Calculated properties

strontium magnesium molybdate (Sr<sub>2</sub>MgMoO<sub>6</sub>) (space group I4/m, #87)
functional: DFT (r2SCAN)
oxidation limit against Mg: 3.04 V
reduction limit against Mg: 1.12 V
capacity for Mg of the first step of oxidation: 137 mAh/g
capacity for Mg of the first step of reduction: 411 mAh/g
width of the voltage window against Mg: 1.93 V

Na2MgMoO5 (space group P4/nmm)
functional: DFT (r2SCAN)
remark: the crystal is unstable
oxidation limit against Mg: 2.44 V
reduction limit against Mg: 1.54 V
width of the voltage window against Mg: 0.90 V